Calculated properties

We ran WC on Zr2Hf2CN3 (space group Imm2) (remark: doubtful: it includes the strain energy of another functional's geometry) and found that its E_form is -1.7 eV atom⁻¹.
We ran MACE-MPA-0 (machine-learned potential) on CdSn3O4 (space group P4mm) (remark: doubtful: it includes the strain energy of another functional's geometry) and found that its E_form is -1.3 eV atom⁻¹.
We ran DFT (PBE) on TiSnO3 (space group Amm2) and found that its E_form is -2.2 eV atom⁻¹.
When CaMgFeH6 (space group F-43m) is calculated with SevenNet-0 (machine-learned potential), the E_form is -0.5 eV atom⁻¹.